LDA on r²SCAN+rVV10 geometries predicts that a freestanding HfO2 membrane with (001) faces and 6 cation layers, derived from the tetragonal P42/nmc polymorph (indexed on a 3.6 × 3.6 × 5.2 Å cell, with 2 × (O added as a peroxide) on each face per 25 Å² cell) (remark: not checked against measurements; it may have no barrier to the lower form; only metastable) has a surface energy per unit area (mean of both faces, relative to the crystal and free O2 at 0 K) of 1.6 J m⁻², an energy measured from the monoclinic (P21/c) bulk and a reservoir of free O2 at 0 K of 533.3 meV per cation, an energy of the peroxide-bearing film minus that of the bare film and the O2 consumed, per added O of -0.131 eV and an absolute vacuum-level difference between the two surfaces of 1.40 eV.
r²SCAN+rVV10 gives an isolated slab with 8 metal-atom layers built from bulk P21/c Hf0.5Zr0.5O2 in the (011) orientation (Hf and Zr in alternate planes, with 5 H2O taken up on each face per 38 Å² cell) (remark: this method missed its lab check) a surface energy per unit area (mean of both faces, relative to the crystal and free H2O at 0 K) of -0.8 J m⁻² and a ΔE per adsorbed H2O with respect to the clean film (negative when adsorption is favored) of -1.282 eV.
LDA on r²SCAN+rVV10 geometries predicts that a free-standing ZrO2 slab (parent phase: non-polar orthorhombic Pbcn, orientation: (011), cation layers: 8) (indexed on a 5.0 × 5.6 × 5.2 Å cell, with 2 H2O taken up on each face per 38 Å² cell) (remark: the same calculation in r2SCAN+rVV10 missed its lab check; the Pbcn crystal isn't quite a minimum; it may have no barrier to the lower form; only metastable) has a surface energy per unit area (mean of both faces, relative to the crystal and free H2O at 0 K) of 0.2 J m⁻².
PBEsol on r²SCAN+rVV10 geometries gives a free-standing SnO2(001) thin film (rutile, P42/mnm, 3 cation layers) (bare) (remark: not checked against measurements) a surface energy per unit area (mean of both faces) of 2.1 J m⁻², an E − E_bulk(rutile, P42/mnm) of 2007.6 meV per cation and an absolute vacuum-level difference between the two surfaces of 0.00 eV.
r²SCAN+rVV10 predicts that a substrate-free brookite-type TiO2 film ((001) orientation, 6 cation layers) (indexed on a 9.2 × 5.4 × 5.1 Å cell, with 1 H2O taken up on each face per 50 Å² cell) (remark: this method missed its lab check) has a surface energy per unit area (mean of both faces, relative to the crystal and free H2O at 0 K) of 0.9 J m⁻² and a ΔE per adsorbed H2O with respect to the clean film (negative when adsorption is favored) of -1.560 eV.
r²SCAN+rVV10 predicts that a free-standing (110) film of 9 cation layers cut from rock salt (Fm-3m) MgO (bare) (remark: not checked against measurements) has a surface energy per unit area (mean of both faces) of 2.7 J m⁻², an energy relative to the bulk rock salt (Fm-3m) phase of 465.1 meV per cation and an absolute vacuum-level difference between the two surfaces of 0.00 eV.
one-shot HSE06 on r²SCAN+rVV10 orbitals and geometries gives a free-standing (10-11) film of 4 cation layers cut from hexagonal (P-3m1) La2O3 (indexed on a 3.9 × 3.9 × 6.1 Å cell, bare) (remark: not checked against measurements) a surface energy per unit area (mean of both faces) of 1.2 J m⁻² and an energy relative to the bulk hexagonal (P-3m1) phase of 516.2 meV per cation.
RPBE on rescaled PBEsol geometries gives the (5 4 -1) face of RuAl (ruthenium aluminide) (space group Pm-3m) (unreconstructed, vicinal to (110)) (remark: not checked against measurements) a surface energy per unit area of 2.2 J m⁻².
optB88-vdW//rev-vdW-DF2 predicts that the (011) facet of TiSi (titanium monosilicide) (space group Pnma) (outer planes as cut: Ti2/Ti2/Si2/Si2 at depths of 0.0/0.7/1.5/2.1 Å, axes: 6.5 × 3.6 × 5.0 Å) (remark: not checked against measurements) has a surface energy per unit area (at mid-range chemical potentials) of 3.2 J m⁻².
one-shot HSE06 on r²SCAN+rVV10 orbitals and geometries predicts that a free-standing (100) film of 6 cation layers cut from β (C2/m) Ga2O3 (indexed on a 12.2 × 3.0 × 5.8 Å cell, 2×1 cell, with 2 H2O taken up on each face per 35 Å² cell) (remark: the same calculation in r2SCAN+rVV10 missed its lab check) has a surface energy per unit area (mean of both faces, relative to the crystal and free H2O at 0 K) of 0.1 J m⁻² and a ΔE per adsorbed H2O with respect to the clean film (negative when adsorption is favored) of -0.532 eV.
RPBE//rev-vdW-DF2 predicts that the (102) facet of Ni2Si (dinickel silicide) (space group Pnma) (outer planes as cut: Ni/Ni2/Ni/Ni at depths of 0.0/0.5/0.7/0.8 Å, axes: 5.0 × 3.7 × 7.0 Å) (remark: not checked against measurements) has a surface energy per unit area (at mid-range chemical potentials) of 2.2 J m⁻².
LDA on r²SCAN+rVV10 geometries predicts that a free-standing α-Al2O3(11-20) slab (corundum, R-3c) with 6 cation layers (indexed on a 4.8 × 4.8 × 13.0 Å cell, with 2 HF taken up on each face per 36 Å² cell) (remark: not checked against measurements) has a surface energy per unit area (mean of both faces, relative to the crystal and free HF at 0 K) of -0.1 J m⁻², a ΔE vs. bulk α phase (R-3c) + free HF at 0 K of -23.4 meV per cation and a ΔE per adsorbed HF with respect to the clean film (negative when adsorption is favored) of -2.807 eV.
rev-vdW-DF2 predicts that the (331) facet of PtAl2 (platinum dialuminide) (space group Fm-3m) (outer planes as cut: Al/Al/Pt/Al at depths of 0.0/0.7/1.0/1.4 Å) (remark: not checked against measurements; the surface reconstructs far from this termination) has a surface energy per unit area (at mid-range chemical potentials) of 1.4 J m⁻², a surface energy per unit area (Al-poor limit) of 1.5 J m⁻² and a surface energy per unit area (Al-rich limit) of 1.3 J m⁻².
optB88-vdW//rev-vdW-DF2 gives the (0001) facet of NbSi2 (niobium disilicide) (space group P6422) (remark: not checked against measurements) a surface energy per unit area of 2.3 J m⁻².
GGA-PBEsol gives the (021) surface of NiSi2 (fluorite structure, unreconstructed, terrace ending in a whole Si-Ni-Si layer, vicinal to (111), third lowest-energy edge termination in PBEsol at midway chemical potentials, whose least coordinated atom is Si with 4 neighbours, stoichiometric) (remark: not checked against measurements) a surface energy per unit area of 1.7 J m⁻².
optB88-vdW//rev-vdW-DF2 predicts that Rh2Si(111) (space group Pnma) (outer planes as cut: Si/Si/Rh/Rh at depths of 0.0/0.2/0.3/0.5 Å, axes: 5.5 × 3.9 × 7.4 Å) (remark: not checked against measurements) has a surface energy per unit area (at mid-range chemical potentials) of 2.1 J m⁻².